First-principles data

Within DFT-PBEsol, a Co$_\text{Pd}$ center (next to 4 Pd, 3 Zn and 4 Zr) in Zr$_{2}$Pd$_{4}$ZnAl [P$\bar{3}$m1, no. 164] (1 of 16 replaced) is found to have a DOS within ~0.4 eV of E$_{F}$ of 0.579 states/eV per atom.
A Zr$_\text{Ti}$ center (site 2 of 2) in Ti$_{4}$TaV$_{3}$C$_{4}$ [R3m, no. 160] (1 of 8 replaced) was studied in DFT-r2SCAN, where its DOS within ~0.4 eV of E$_{F}$ equals 0.739 states/eV per atom.
Within AM05, a neutral H$_\text{i}$ center in CaPtPb$_{2}$O$_{6}$ [Cmmm, no. 65] (supercell of 30 atoms) is found to have a DOS within ~0.4 eV of E$_{F}$ of 0.107 states/eV per atom.
A P$_\text{C}$ center (next to 4 Sn) in Sn$_{2}$Si$_{2}$CGe$_{3}$ [Cmm2, no. 35] (16.7% P-doped) was studied in PBEsol+D3, where its DOS within ~0.4 eV of E$_{F}$ equals 0.092 states/eV per atom.
Cu substituting for Pd (next to 8 Pd and 4 Ta) in TaPd6Te [P4/mmm] (1 in 24) was studied in DFT-PBEsol, where its DOS within ~0.4 eV of E$_{F}$ equals 0.501 states/eV per atom.
Hf6Zr2CN7 [Pmmm] was studied in HISS, where its DOS within ~0.4 eV of E$_{F}$ equals 0.226 states/eV per atom.
Within DFT-r2SCAN, ordered Nb$_{2}$Te$_{2.5}$S$_{0.5}$ [Cm, no. 8] is found to have a DOS within ~0.4 eV of E$_{F}$ of 0.462 states/eV per atom.
A Sb$_\text{As}$ center in Sc$_{4}$AsSe$_{3}$ [I4/mmm, no. 139] (1 of 4 replaced) was studied in TM, where its DOS within ~0.4 eV of E$_{F}$ equals 0.523 states/eV per atom.
Within DFT-HSE06, TaV$_{2}$Ni$_{6}$Zn$_{3}$ [Cmmm, no. 65] is found to have a DOS within ~0.4 eV of E$_{F}$ of 0.405 states/eV per atom, a G$_{VRH}$ of 88.80 GPa, a modulus of elasticity (Hill average) of 229.6 GPa, a formation energy referenced to the P4/mmm phases of VNi$_{2}$Zn and TaNi$_{2}$Zn of -17.66 meV atom⁻¹, a polycrystalline Poisson's ratio ν (Hill average) of 0.293 and an aggregate compressional wave velocity V$_{P}$ of 5.638 km s⁻¹.
TaZn$_{2}$Al$_{5}$ [C2/m, no. 12] was studied in DFT-HSE06, where its DOS within ~0.4 eV of E$_{F}$ equals 0.308 states/eV per atom.
Sc$_{6}$ZnSb$_{2}$ [P$\bar{6}$2m, no. 189] was studied in DFT-PBEsol, where its DOS within ~0.4 eV of E$_{F}$ equals 1.309 states/eV per atom, its G$_{VRH}$ equals 47.92 GPa, its modulus of elasticity (Hill average) equals 119.3 GPa, its stiffness matrix element C11 equals 147.0 GPa, its stiffness matrix element C12 equals 55.68 GPa and its stiffness matrix element C13 equals 48.70 GPa.
Within DFT (LDA), a La$_\text{Y}$ center in Y$_{3}$InO [P6$_{3}$/mmc, no. 194] (16.7% La-doped) is found to have a DOS within ~0.4 eV of E$_{F}$ of 0.826 states/eV per atom.
Within DFT-PBEsol, a Zn$_\text{Si}$ center in Mg$_{3}$Y$_{3}$PtSi$_{2}$ [P31m, no. 157] (1 of 12 replaced) is found to have a DOS within ~0.4 eV of E$_{F}$ of 0.441 states/eV per atom.
Within DFT-r2SCAN, a Na$_\text{Zr}$ center in Hf$_{2}$ZrIrAu$_{2}$Al$_{3}$ [Amm2, no. 38] (1 of 4 replaced) is found to have a DOS within ~0.4 eV of E$_{F}$ of 0.491 states/eV per atom.
A neutral V$_\text{Te}$ center (site 1 of 2) in La$_{4}$InTe$_{3}$ [I4/mmm, no. 139] (supercell of 32 atoms) was studied in DFT-r2SCAN, where its DOS within ~0.4 eV of E$_{F}$ equals 0.542 states/eV per atom.
A neutral V$_\text{Nb}$ center (site 5 of 5) in Nb$_{12}$Pd$_{3}$In [Pmmm, no. 47] (supercell of 32 atoms) was studied in mBEEF, where its DOS within ~0.4 eV of E$_{F}$ equals 0.993 states/eV per atom.
Within DFT-r2SCAN, YCu$_{4}$P$_{2}$ [P4$_{2}$/mnm, no. 136] is found to have a DOS within ~0.4 eV of E$_{F}$ of 0.238 states/eV per atom.
Within DFT-r2SCAN, In6GaTe4Se3 [Cm] is found to have a DOS within ~0.4 eV of E$_{F}$ of 0.374 states/eV per atom.
In substituting for Sn (site 4 of 8) in AuCuSn2 [P3m1] (1 in 24) was studied in DFT-HSE06, where its DOS within ~0.4 eV of E$_{F}$ equals 0.291 states/eV per atom.
Pt$_{3}$Ag$_{4}$ [R3, no. 146] was studied in vdW-DF3-opt2, where its DOS within ~0.4 eV of E$_{F}$ equals 0.663 states/eV per atom.
A neutral Sb vacancy (8-fold site) in Hf2SnSb3 [P-4m2] (24-atom cell) was studied in DFT-PBEsol, where its DOS within ~0.4 eV of E$_{F}$ equals 0.433 states/eV per atom.
Within DFT-r2SCAN, La$_{4}$Zn$_{4}$Si$_{3}$Ge [C2, no. 5] is found to have a DOS within ~0.4 eV of E$_{F}$ of 0.512 states/eV per atom, a max. Γ phonon freq. (computed cell) of 392.3 cm^-1 and a formation energy referenced to the I$\bar{4}$m2 phases of LaZnSi and LaZnGe of 0.498 meV atom⁻¹.
A Pt$_\text{Co}$ center in Heusler FeCo$_{2}$Ge [Fm$\bar{3}$m, no. 225] (1 of 16 replaced) was studied in DFT-r2SCAN (remark: doubtful: the average over energy may be far from the value at the Fermi level itself, and can even change the other way), where its DOS within ~0.4 eV of E$_{F}$ equals 0.392 states/eV per atom and its spin polarisation of the electronic states near the Fermi level equals -25.43 %.
Within r²SCAN+D3(BJ), Ba$_{3}$ZrRu$_{2}$O$_{9}$ [P6$_{3}$/mmc, no. 194] is found to have a DOS within ~0.4 eV of E$_{F}$ of 0.460 states/eV per atom.
URuAl [P-62m] was studied in DFT-r2SCAN, where its DOS within ~0.4 eV of E$_{F}$ equals 1.153 states/eV per atom, its spin polarisation of the electronic states near the Fermi level equals 35.57 % and its largest single-site spin moment (m$_{max}$) equals 1.994 Bohr magnetons.
Within TM, HfFePd6 [P4/mmm] is found to have a DOS within ~0.4 eV of E$_{F}$ of 0.619 states/eV per atom, a spin polarisation of the electronic states near the Fermi level of -22.55 % and a largest single-site spin moment (m$_{max}$) of 3.391 Bohr magnetons.
An Ag$_\text{Rh}$ center (site 1 of 2) in La$_{8}$Rh$_{5}$Co [I$\bar{4}$, no. 82] (1 of 10 replaced) was studied in DFT-PBEsol, where its DOS within ~0.4 eV of E$_{F}$ equals 0.619 states/eV per atom.
Co$_{3}$PdNi [R3m, no. 160] was studied in DFT-r2SCAN, where its DOS within ~0.4 eV of E$_{F}$ equals 0.959 states/eV per atom, its spin polarisation of the electronic states near the Fermi level equals -69.66 %, its G$_{VRH}$ equals 91.59 GPa, its modulus of elasticity (Hill average) equals 239.3 GPa, its stiffness matrix element C11 equals 370.9 GPa and its stiffness matrix element C12 equals 142.4 GPa.
Within r²SCAN+rVV10, a neutral In$_\text{Sn}$ center in Ni$_{8}$InSn$_{2}$ [Immm, no. 71] (supercell of 33 atoms) is found to have a DOS within ~0.4 eV of E$_{F}$ of 0.901 states/eV per atom.
PtCu$_{2}$Al$_{2}$ [P3m1, no. 156] was studied in DFT (LDA), where its DOS within ~0.4 eV of E$_{F}$ equals 0.339 states/eV per atom.
A neutral V$_\text{Ti}$ center (site 2 of 3) in Ti$_{2}$Se$_{3}$ [P$\bar{3}$1c, no. 163] (supercell of 40 atoms) was studied in GFN1-xTB (tight binding) (remark: doubtful: it relaxed to a cell whose proportions differ from the given one's by over 8%), where its DOS within ~0.4 eV of E$_{F}$ equals 2.657 states/eV per atom.
Within AM05, Ni substituting for Co in Ta9Co2S6 [P-62m] (1 in 4) is found to have a DOS within ~0.4 eV of E$_{F}$ of 0.518 states/eV per atom.